Computed values

When W4Nb7Mo [I4/mmm, #139] is calculated with DFT-PBEsol (remark: without LO-TO splitting), the top zone-centre optical mode is 249 1/cm.
When AlSnTe3 [P-31m, #162] (biaxially strained by +2% in the (0001) plane) is calculated with DFT (LDA) (remark: without LO-TO splitting), the top zone-centre optical mode is 266 1/cm.
When AgGa2Ge [P4/mmm, #123] is calculated with DFT (r2SCAN) (remark: doubtful: it relaxed to a cell whose proportions differ from the given one's by over 8%; without LO-TO splitting), the top zone-centre optical mode is 139 1/cm.
When ZrAuAl [F-43m, #216] is calculated with DFT-PBEsol (remark: without LO-TO splitting), the top zone-centre optical mode is 257 1/cm.